Calculated properties

With the RPA on a reaction (on r2SCAN's orbitals), we obtain for CuZr₂S₄ (space group Fd3̄m, no. 227) a RPA-calculated mean Li half-cell voltage on discharge to 0.05 V of 1.08 V.
With the RPA on a reaction (on r2SCAN's orbitals, with some energies from r2SCAN), we obtain for NiMn₂S₄ (space group Fd3̄m, no. 227) (remark: from its rivals) a RPA-calculated mean Li half-cell voltage on discharge to 0.05 V of 1.73 V.